AlB₃P₂As₂ in P3m1, No. 156 (biaxially strained by -2% in the (0001) plane) was studied in r2SCAN meta-GGA, where its lowest Γ-point phonon frequency excluding acoustic modes (imaginary reported as negative) equals 72.67 cm^-1.